[PBE+D3(BJ)] VMn3O8 in R-3m, +2.25% uniaxial strain along [11-20] (remark: doubtful: the average over energy may be far from the value at the Fermi level itself, and can even change the other way): spin polarisation of the electronic states near the Fermi level = 42.03 %